Simulation summary

titanite-type CaGe₂O₅ in C2/c, (001) plane strained biaxially by +2% by HSE06 => calculated VBM–CBM gap 4.39 eV
Y2SSe2 in Immm by PBEsol => calculated VBM–CBM gap 0.89 eV
FrCdCl₃ in Pm3̄m, sheared by +1.5% between the [110] and [001] axes by DD-RSH-CAM => calculated VBM–CBM gap 4.78 eV
Sc₂TaNbSe₈ in C2 by HSE06 (remark: doubtful) => calculated VBM–CBM gap 0.29 eV
Zr2CoRh in P4/mmm by GAM => calculated VBM–CBM gap 0.00 eV
InAlSb2 in R3m by LDA => calculated VBM–CBM gap 0.45 eV
VFeSb in P6₃/mmc by optB86b-vdW => calculated VBM–CBM gap 0.00 eV
ZrRu2Ge in Fm-3m, on the lattice of TiRu2Ge by HSE06 => calculated VBM–CBM gap 0.74 eV
K₂TeCl₄ in I4/mmm by PBEsol => calculated VBM–CBM gap 1.90 eV
AsGaO₂S in P4mm by DD-r2SCANH => calculated VBM–CBM gap 1.91 eV
LaIrGa₃ in I4mm, lattice parameters set to LaNiGa₃ values by optB88-vdW => calculated VBM–CBM gap 0.00 eV
Au₂HgGeTeSSe₂ in P1 by HSE06 => calculated VBM–CBM gap 1.13 eV